First-principles data

* KAg<sub>3</sub>Se<sub>2</sub> in #12: r²SCAN average net Bader charge per K atom 0.83 e, average net Bader charge per Ag atom 0.23 e, average net Bader charge per Se atom -0.76 e
* Ta<sub>2</sub>PtGa<sub>3</sub> in #194: r²SCAN interband part of Im ε(ω) at a photon energy of 3 eV 18, interband part of Im ε(ω) at a photon energy of 5 eV 14
* Ti4Ir5Zn in P4/mmm: r²SCAN spectral reflectance R(λ) at 450 nm 53 %, spectral reflectance R(λ) at 550 nm 52 %, spectral reflectance R(λ) at 633 nm 56 %, spectral reflectance R(λ) at 650 nm 56 %
* Sc6PdGa5 in Cmmm: r²SCAN heat of formation -0.68 eV atom⁻¹